Simulation summary

According to DFT (PBE), Li8MgGe [R3m] has a volumetric mass density of 1.42 g cm⁻³, an energy of cohesion of 1.96 eV/atom and a N(EF) of 0.27 per eV per atom.
According to DFT (PBE), CuBr2Cl4 [P-1] has a volumetric mass density of 2.25 g cm⁻³ and an energy of cohesion of 1.97 eV/atom.
At the DFT (PBE) level, LuCo3B2 [P6/mmm] shows a volumetric mass density of 9.71 g cm⁻³, an E_compound − E_competing phases of -35 meV per atom, an energy of cohesion of 5.81 eV/atom and a N(EF) of 0.51 per eV per atom.
According to DFT (r2SCAN), SrZn2 [Fd-3m] has a volumetric mass density of 5.41 g cm⁻³, an E_compound − E_competing phases of 84 meV per atom, an energy of cohesion of 1.74 eV/atom and a N(EF) of 0.65 per eV per atom.
At the DFT (r2SCAN) level, tetralithium orthosilicate [I-42m] shows a volumetric mass density of 2.41 g cm⁻³, an E_compound − E_competing phases of 48 meV per atom and an energy of cohesion of 4.99 eV/atom. Experiment gives Li4SiO4 (P21/m) a density of 2350 kg/m³ (298 K, theoretical density).
According to DFT (r2SCAN), SrMnN2 [P2_1] has a volumetric mass density of 5.04 g cm⁻³, an E_compound − E_competing phases of 121 meV per atom, an energy of cohesion of 4.37 eV/atom and a N(EF) of 0.10 per eV per atom.
According to r2SCAN+rVV10, La10Ru4I5 [Pm] has a volumetric mass density of 6.24 g cm⁻³, an energy of cohesion of 4.87 eV/atom and a N(EF) of 0.552 per eV per atom.
At the DFT (r2SCAN) level, rutile-type silicon dioxide shows a volumetric mass density of 4.27 g cm⁻³, an E_compound − E_competing phases of 143 meV per atom and an energy of cohesion of 6.33 eV/atom. Experiment gives SiO2 (P42/mnm) a density of 4.3 g/cm³ (stishovite) and a cohesive energy of 1809.7 kJ/mol (stishovite, 298 K, enthalpy of atomisation from thermochemical data).
At the r2SCAN+U level, FeS2O6F2 [P-1] shows a volumetric mass density of 2.74 g cm⁻³ and an E_compound − E_competing phases of -24 meV per atom.
At the r2SCAN+rVV10 level, PbBi2O4Br2 [C2/c] shows a volumetric mass density of 8.34 g cm⁻³, an E_compound − E_competing phases of 121 meV per atom and an energy of cohesion of 3.59 eV/atom.
According to DFT (r2SCAN), B3O4F [Pnma] has a volumetric mass density of 2.04 g cm⁻³, an E_compound − E_competing phases of 1 meV per atom and an energy of cohesion of 6.47 eV/atom.
At the DFT (r2SCAN) level, YNiPb2 [Cmcm] shows a volumetric mass density of 10.16 g cm⁻³, an E_compound − E_competing phases of 97 meV per atom, an energy of cohesion of 3.90 eV/atom and a N(EF) of 0.35 per eV per atom.
At the r2SCAN+D4 level, HgCl [I4/mmm] shows a volumetric mass density of 7.14 g cm⁻³ and an E_compound − E_competing phases of -87 meV per atom. Experimentally, it has a density of 7.15 g/cm³ (298 K).
According to r2SCAN+rVV10, Na2Li4S3 [P4/nmm] has a volumetric mass density of 1.90 g cm⁻³ and an energy of cohesion of 3.44 eV/atom.
According to DFT (PBE), Li15Ga4 [R-3m] has a volumetric mass density of 2.03 g cm⁻³, an E_compound − E_competing phases of 5 meV per atom, an energy of cohesion of 2.02 eV/atom and a N(EF) of 0.31 per eV per atom.
At the r2SCAN+rVV10 level, Ba4Mn2Ti3As2O9 [I4mm] shows a volumetric mass density of 5.78 g cm⁻³, an E_compound − E_competing phases of 67 meV per atom, an energy of cohesion of 5.92 eV/atom and a N(EF) of 0.07 per eV per atom.